Computed values

Calculations on Sc-site vanadium in cubic Sc2O3 in Ia-3 (24d Wyckoff site with 6 oxygen neighbors, average site–O distance 2.12 Å) with DFT (r2SCAN) yield a local magnetic moment on the V atom in charge state -1, within its PAW sphere of 2.49 μ_B.